Relaxed structures from a DFT study of interstitial H near the interface of orthorhombic HfO2(100) on amorphous Al2O3

They can include metastable forms and reference structures, such as a clean host or a free molecule. Learned potentials proposed many of the starting structures, and made any amorphous part.

A periodic cell (Al108HHf100O362, charge -1), relaxed in HSE06:
571
Lattice="11.312 11.2991 0 -11.2096 11.2991 0 0 0 24.4026" pbc="T T T"
O -4.129 15.238 0.001
O 7.138 15.241 0.035
O -7.664 8.14 0.108
O 3.598 8.158 0.116
O -3.766 8.652 0.112
O 7.455 8.706 0.137
O -6.785 10.733 0.091
O 4.476 10.752 0.096
O -5.046 12.894 0.072
O 6.23 12.886 0.091
O 1.394 14.698 0.15
O 1.38 3.395 0.156
O -2.673 6.087 0.16
O -6.534 15.784 0.238
O 4.726 15.769 0.233
O -2.643 17.404 0.155
O -1.216 10.041 0.374
O 10.04 10.047 0.367
O -0.174 6.457 0.533
O -9.45 10.945 0.517
O 1.806 10.957 0.535
O 9.018 13.482 0.507
O -0.135 17.754 0.527
O -2.204 13.495 0.556
Hf -4.868 11.07 0.925
Hf 6.401 11.052 0.929
Hf 4.178 17.658 1.047
Hf -2.432 4.232 1.134
Hf 4.126 6.377 1.058
Hf -9.31 12.949 1.11
Hf 1.942 12.964 1.11
Hf -2.393 15.535 1.126
Hf -0.203 8.325 1.215
Hf -0.155 19.618 1.203
Hf 1.066 5.061 1.415
Hf 1.105 16.364 1.411
Hf -3.736 7.185 1.499
Hf -8.017 9.688 1.454
Hf 3.239 9.702 1.46
Hf -1.365 11.913 1.547
Hf 9.895 11.917 1.545
Hf -5.692 14.331 1.452
Hf 5.57 14.322 1.456
Hf -3.698 18.495 1.499
O -7.448 13.104 1.811
O 3.806 13.107 1.812
O -3.122 10.901 1.963
O 8.144 10.91 1.97
O -0.662 4.033 2.079
O 1.537 8.556 2.075
O -0.625 15.354 2.089
O 1.586 19.852 2.064
O -5.359 6.152 2.224
O 5.897 6.157 2.234
O -1.834 7.898 2.41
O -1.785 19.206 2.403
O 0.436 1.147 2.48
O 2.8 5.629 2.522
O -6.172 10.178 2.452
O 5.087 10.176 2.454
O 0.482 12.447 2.482
O -3.92 14.708 2.539
O 7.345 14.701 2.548
O 2.849 16.926 2.513
O -7.404 7.965 2.715
O 3.855 7.967 2.719
O -5.164 12.51 2.675
O 6.094 12.505 2.681
O 1.631 3.387 2.766
O -2.921 5.642 2.78
O -0.71 10.223 2.842
O 1.675 14.686 2.756
O -2.879 16.952 2.779
O -0.66 21.534 2.839
O 0.402 6.357 3.125
O -4.169 8.505 3.111
O 7.091 8.511 3.116
O -8.601 10.881 3.127
O 2.66 10.879 3.139
O 0.452 17.663 3.121
O -1.831 13.043 3.235
O 9.432 13.055 3.221
O -6.33 15.222 3.225
O 4.932 15.223 3.223
Hf -2.482 9.618 3.681
Hf 8.783 9.619 3.682
Hf -6.871 11.931 3.7
Hf 4.389 11.931 3.703
Hf -0.146 2.881 3.761
Hf -4.684 5.103 3.843
Hf 2.117 7.397 3.774
Hf -0.103 14.182 3.757
Hf -4.633 16.406 3.846
Hf 2.168 18.696 3.767
Hf 3.067 4.067 4.106
Hf -1.409 6.336 4.068
Hf -5.944 8.614 4.078
Hf 5.316 8.614 4.081
Hf -10.445 10.85 4.094
Hf 0.812 10.851 4.096
Hf -3.675 13.126 4.065
Hf 7.587 13.125 4.064
Hf 3.114 15.366 4.098
Hf -1.36 17.633 4.062
O -3.562 11.06 4.624
O 7.705 11.061 4.626
O -8.036 13.303 4.623
O 3.222 13.306 4.619
O 1.009 20.115 4.649
O -1.287 4.308 4.666
O -5.822 6.576 4.696
O 5.437 6.576 4.702
O 0.955 8.814 4.654
O -1.243 15.608 4.667
O 0.161 1.288 5.114
O 2.415 5.813 5.122
O -2.072 8.081 5.074
O -6.579 10.361 5.1
O 4.684 10.361 5.102
O 0.21 12.589 5.113
O 2.466 17.113 5.112
O -2.019 19.378 5.07
O -4.293 14.827 5.171
O 6.971 14.827 5.172
O -5.426 12.592 5.344
O 5.837 12.592 5.342
O 1.312 3.537 5.385
O -3.193 5.806 5.358
O -7.71 8.09 5.355
O 3.55 8.09 5.358
O -0.924 10.333 5.408
O 10.34 10.332 5.409
O 1.359 14.839 5.375
O -3.145 17.107 5.358
O -0.187 6.547 5.819
O -4.671 8.823 5.806
O 6.592 8.823 5.807
O -9.178 11.049 5.835
O 2.081 11.05 5.834
O -2.416 13.32 5.829
O 8.852 13.32 5.827
O -6.888 15.579 5.845
O 4.373 15.58 5.837
O -0.135 17.848 5.812
Hf -2.545 4.067 6.392
Hf 4.214 6.339 6.39
Hf -0.295 8.598 6.379
Hf -4.774 10.858 6.368
Hf 6.491 10.858 6.367
Hf -9.261 13.08 6.384
Hf 1.996 13.084 6.379
Hf -2.499 15.367 6.393
Hf 4.265 17.636 6.384
Hf -0.243 19.895 6.377
Hf 0.965 5.121 6.717
Hf -3.524 7.389 6.701
Hf -8.008 9.654 6.728
Hf 3.252 9.656 6.727
Hf -1.27 11.91 6.709
Hf 9.996 11.909 6.712
Hf -5.734 14.155 6.735
Hf 5.529 14.158 6.729
Hf 1.013 16.42 6.71
Hf -3.472 18.688 6.702
O -5.204 6.227 7.247
O -0.722 3.96 7.296
O 6.056 6.23 7.252
O 1.53 8.544 7.291
O -2.977 10.768 7.3
O 8.29 10.769 7.299
O -7.441 12.995 7.291
O 3.822 12.997 7.282
O -0.673 15.259 7.289
O 1.581 19.842 7.288
O 0.471 1.114 7.719
O 2.738 5.645 7.702
O -1.756 7.922 7.746
O 0.518 12.412 7.71
O 2.786 16.943 7.69
O -1.704 19.223 7.744
O -6.213 10.165 7.775
O 5.049 10.166 7.771
O -3.964 14.701 7.753
O 7.302 14.7 7.751
O 1.617 3.374 8.03
O -2.835 5.644 7.961
O -7.364 7.915 7.968
O 3.896 7.918 7.969
O -0.643 10.156 7.998
O -5.082 12.438 8.009
O 6.185 12.44 8.002
O 1.666 14.67 8.015
O -2.785 16.944 7.96
O -0.587 21.457 8.004
O -4.096 8.472 8.449
O 7.168 8.475 8.448
O 0.448 17.555 8.445
O 0.399 6.257 8.45
O -8.559 10.75 8.495
O 2.702 10.754 8.488
O -1.831 13.046 8.473
O 9.436 13.047 8.477
O -6.309 15.254 8.484
O 4.955 15.257 8.475
Hf -0.183 2.843 9.023
Hf -4.65 5.13 8.989
Hf 2.128 7.354 8.983
Hf -6.828 11.866 9.027
Hf 4.436 11.869 9.016
Hf -0.136 14.142 9.015
Hf -4.598 16.428 8.992
Hf 2.176 18.651 8.979
Hf -2.431 9.671 9.052
Hf 8.834 9.67 9.052
Hf -1.406 6.359 9.336
Hf -10.424 10.762 9.293
Hf 0.836 10.764 9.28
Hf 3.15 15.289 9.339
Hf -1.356 17.657 9.339
Hf 3.1 3.99 9.356
Hf -5.884 8.539 9.385
Hf 5.379 8.539 9.382
Hf -3.63 13.132 9.41
Hf 7.634 13.134 9.406
O -5.903 6.499 9.81
O 5.354 6.497 9.812
O 0.945 8.758 9.908
O -8.017 13.249 9.917
O 3.245 13.25 9.903
O 0.995 20.055 9.912
O -1.226 4.333 9.978
O -3.567 11.109 9.96
O 7.704 11.114 9.954
O -1.181 15.631 9.97
O 2.444 5.719 10.23
O 2.498 17.015 10.21
O 0.205 1.194 10.285
O 0.256 12.491 10.266
O -4.232 14.872 10.348
O 7.034 14.873 10.345
O -1.989 8.087 10.396
O -1.939 19.389 10.397
O -3.223 5.856 10.513
O -6.529 10.3 10.481
O 4.735 10.302 10.469
O -3.177 17.156 10.513
O -7.743 8.033 10.623
O 3.52 8.034 10.625
O -0.981 10.38 10.594
O 10.287 10.383 10.605
O 1.315 3.465 10.698
O -5.486 12.628 10.695
O 5.778 12.629 10.674
O 1.362 14.759 10.676
O -4.519 8.853 10.995
O 6.743 8.858 10.99
O -2.36 13.316 11.137
O -0.185 6.582 11.176
O -9.158 10.884 11.179
O 2.101 10.884 11.161
O 8.91 13.322 11.152
O -6.865 15.528 11.22
O 4.391 15.53 11.197
O -0.145 17.877 11.176
Hf -9.326 12.859 11.5
Hf 1.932 12.858 11.484
Hf -2.65 4.144 11.625
Hf 4.096 6.265 11.602
Hf -0.238 8.709 11.627
Hf -2.613 15.438 11.628
Hf 4.139 17.562 11.594
Hf -0.187 20.002 11.636
Hf -4.771 10.813 11.688
Hf 6.497 10.819 11.675
Hf 0.819 5.036 11.883
Hf -3.409 7.387 11.938
Hf 0.856 16.316 11.874
Hf -3.358 18.69 11.939
Hf -7.882 9.501 12.095
Hf 3.383 9.517 12.08
Hf -1.248 11.9 12.142
Hf 10.035 11.909 12.149
Hf -5.865 14.037 12.203
Hf 5.396 14.045 12.174
O -5.368 6.788 12.319
O 5.892 6.798 12.321
O -0.838 4.098 12.639
O -0.802 15.364 12.611
O 2.377 5.903 12.719
O -2.866 10.616 12.666
O 8.408 10.636 12.664
O -7.793 13.27 12.725
O 3.478 13.26 12.698
O 2.402 17.222 12.678
O 1.499 8.502 12.764
O 1.547 19.799 12.768
O 0.413 1.631 12.907
O 0.456 12.894 12.883
O 7.164 14.692 12.937
O -4.094 14.677 12.962
O -2.939 5.689 13.063
O -1.599 8.053 13.11
O -6.065 9.777 13.144
O 5.184 9.821 13.13
O -0.203 10.302 13.082
O -2.896 16.99 13.064
O -1.555 19.35 13.114
O -0.143 21.608 13.094
O -5.103 12.224 13.196
O 6.177 12.243 13.169
O -7.446 7.689 13.379
O 3.816 7.704 13.378
O -3.886 8.217 13.814
O 7.357 8.248 13.794
O 1.449 15.146 13.814
O -1.845 1.952 13.897
Al -0.31 2.966 13.93
O 1.39 3.861 13.885
Al -5.645 7.759 13.861
Al 5.61 7.764 13.869
O -8.4 10.403 13.88
O 2.847 10.43 13.856
O -1.826 13.201 13.853
Al -0.273 14.214 13.89
Al 2.132 7.142 14.026
Al 8.659 9.481 14.049
Al 2.171 18.404 14.039
Al -2.605 9.477 14.056
Al 2.964 14.19 14.123
O -6.764 15.056 14.127
O 4.498 15.071 14.08
Al 1.189 9.89 14.166
Al -8.301 14.183 14.161
Al 1.245 21.166 14.176
Al 7.963 14.024 14.334
Al -3.277 14.028 14.374
O 0.356 6.349 14.457
O 0.364 17.608 14.48
Al -3.575 5.737 14.707
Al -1.08 7.34 14.719
Al -3.54 17.032 14.705
Al -1.064 18.615 14.741
O -5.323 6.065 14.767
O 5.925 6.076 14.759
Al -4.823 11.663 14.831
Al 6.433 11.657 14.798
Al -7.058 9.914 14.984
Al 4.182 9.966 14.968
Al 4.525 5.117 15.218
O -3.491 10.535 15.241
O 7.771 10.548 15.222
Al 4.538 16.444 15.156
O 2.813 5.776 15.346
O 1.606 8.407 15.262
O 2.857 17.103 15.262
O 1.633 19.681 15.264
O -3.174 4.139 15.386
Al 1.02 4.942 15.398
O 5.226 8.548 15.433
O -1.24 9.037 15.378
O -3.123 15.454 15.408
Al 1.016 16.159 15.387
O -1.209 20.325 15.378
O -6 8.497 15.453
O -4.236 13.141 15.513
O 7.023 13.134 15.47
O -8.861 13.392 15.524
O 2.431 13.404 15.499
O -0.418 15.013 15.481
O -0.461 3.863 15.572
O -10.48 10.93 15.625
O 0.774 10.968 15.604
O -2.337 6.583 15.707
O -2.365 17.916 15.72
O -6.208 11.283 15.784
O 5.049 11.322 15.769
O -8.036 9.891 16.505
O 3.206 9.961 16.491
Al -9.541 12.196 16.487
Al 1.719 12.234 16.473
Al -1.902 3.998 16.626
Al -0.275 9.957 16.567
Al -0.233 21.216 16.573
Al -1.833 15.407 16.689
Al 2.223 8.628 16.925
Al -3.069 10.292 16.939
Al 8.194 10.314 16.919
O 4.533 16.164 16.91
Al 2.253 19.884 16.928
O 4.566 4.867 16.964
Al -5.144 8.123 16.955
Al 6.052 8.214 16.951
H -0.759 16.465 17.13
O -2.197 2.338 17.237
O 1.231 5.209 17.212
Al -3.91 13.316 17.217
Al 7.365 13.305 17.16
O 1.383 16.4 17.173
O -3.409 8.613 17.292
O 7.792 8.675 17.303
O -2.172 13.709 17.276
O -4.608 6.45 17.393
O 6.517 6.587 17.404
O -1.471 10.906 17.422
O 9.794 10.884 17.423
Al 3.019 5.632 17.464
Al -6.929 10.952 17.467
Al 4.319 11.015 17.463
Al 3.034 16.918 17.485
Al -2.714 6.867 17.638
O 0.492 1.402 17.73
O 3.097 7.37 17.746
O 7.331 11.625 17.737
O 0.536 12.73 17.714
Al -2.82 18.209 17.678
O 3.156 18.646 17.747
O 0.723 9.151 17.784
O -3.914 11.612 17.765
O -8.418 11.934 17.834
O 2.834 11.993 17.838
O 0.735 20.37 17.782
O -5.923 9.376 17.89
O 5.277 9.447 17.901
O 6.489 14.509 17.913
Al -5.016 16.164 17.902
Al 6.01 16.153 17.884
O -2.315 5.066 17.965
O -2.871 16.348 18.026
Al -1.127 12.569 18.124
O -4.864 14.412 18.063
Al -1.169 1.222 18.163
O -0.949 7.122 18.225
O -1.066 18.385 18.285
Al 0.166 17.026 18.389
Al 0.261 5.834 18.568
O -6.181 11.55 18.997
O 5.085 11.635 18.987
Al -9.557 12.384 19.156
Al 1.676 12.42 19.153
O 3.1 5.347 19.293
Al 0.047 8.321 19.28
O 3.205 16.634 19.303
Al 0.04 19.511 19.272
Al 6.908 11.419 19.446
O 1.199 18.166 19.37
O 1.215 6.995 19.481
Al -4.353 11.373 19.47
Al -6.309 9.187 19.569
Al 4.939 9.236 19.585
O -0.565 15.973 19.643
O 5.916 16.244 19.644
O -1.121 2.088 19.745
O 1.66 2.835 19.733
O -0.447 4.721 19.739
O -3.306 6.801 19.704
Al 3.035 7.242 19.735
O 1.659 14.17 19.74
O -5.351 16.268 19.652
Al 3.052 18.497 19.719
O -8.085 9.155 19.786
O 3.168 9.215 19.802
O -1.104 13.322 19.76
O -3.356 18.187 19.751
Al -2.255 5.131 19.929
O -6.308 7.458 19.857
O 4.91 7.507 19.881
O 0.524 11.154 19.949
Al -2.343 16.43 19.915
O -10.731 11.136 19.953
O 8.751 11.46 20.044
O -1.471 8.871 20.111
O -2.559 11.41 20.121
O -1.433 20.17 20.135
Al 3.034 3.88 20.219
Al 3.056 15.18 20.236
O -3.164 3.688 20.304
Al -4.983 6.461 20.328
O -4.901 9.942 20.346
O 6.364 9.995 20.337
O -6.807 14.115 20.281
O 4.463 14.153 20.309
Al -4.995 14.652 20.343
O -3.147 14.934 20.343
Al 0.068 3.185 20.384
Al 6.212 6.486 20.351
Al -6.77 12.368 20.43
Al 4.471 12.405 20.431
O -4.499 12.879 20.405
O 6.81 12.934 20.363
Al 0.036 14.5 20.364
Al 6.295 14.683 20.435
O -8.458 11.832 20.495
O 2.786 11.887 20.5
Al -1.063 10.559 20.645
Al 10.201 10.55 20.628
Al 8.602 13.259 20.627
Al -9.234 10.183 20.706
Al 2.024 10.239 20.727
Al -2.697 13.212 20.657
O 0.875 20.144 20.917
O 0.809 8.926 20.963
Al -2.392 7.676 21.122
Al -2.389 18.988 21.122
O -1.974 5.976 21.546
O -1.984 17.278 21.534
O 3.002 7.173 21.803
O 3.043 18.44 21.782
O 2.501 4.286 21.919
O 2.52 15.578 21.926
O -3.549 8.69 22.028
O 7.69 8.725 22.05
O -6.242 11.588 21.964
O 5.024 11.626 21.956
O 0.197 2.752 22.096
O -4.864 6.242 22.064
Al -4.971 10.248 22.09
Al 6.297 10.279 22.087
O 0.195 14.064 22.082
O -4.872 17.578 22.085
O -5.096 14.848 22.212
O 6.231 14.821 22.255
O 0.461 6.329 22.439
Al 0.274 8.086 22.393
O -8.516 10.048 22.392
O 2.746 10.094 22.406
O -0.999 10.532 22.398
O 10.274 10.529 22.383
O -2.569 13.339 22.432
O 8.74 13.359 22.398
O 0.48 17.62 22.427
Al 0.296 19.38 22.375
Al 2.122 5.888 22.637
O -5.998 8.854 22.553
O 5.251 8.899 22.553
Al 2.142 17.179 22.634
Al -7.699 8.508 22.78
Al 3.552 8.547 22.795
Al 1.772 2.974 22.888
O -1.435 7.963 22.886
Al 1.771 14.268 22.879
O -1.41 19.262 22.888
Al -4.698 7.754 23.101
Al 6.533 7.789 23.118
Al -7.603 11.426 23.088
Al 3.672 11.462 23.097
Al -1.244 5.988 23.278
Al -4.078 13.809 23.273
Al 7.273 13.785 23.344
Al -1.231 17.287 23.257
Al -1.123 2.467 23.407
Al -2.451 9.552 23.386
Al 8.803 9.566 23.387
O -3.879 10.823 23.393
O 7.399 10.864 23.379
O -8.503 12.894 23.386
O 2.74 12.911 23.387
Al -1.108 13.766 23.419
Al -5.209 16.282 23.372
Al 6.074 16.269 23.386
O -1.259 4.217 23.771
O 0.818 8.903 23.822
Al 0.26 10.646 23.79
O -1.24 15.523 23.761
O 0.851 20.194 23.804
Al 0.311 21.942 23.784
O -0.148 1.099 24.209
O -0.101 12.397 24.2
O -5.373 6.659 24.316
O 5.886 6.687 24.34
O 2.421 5.821 24.363
O 2.461 17.116 24.356
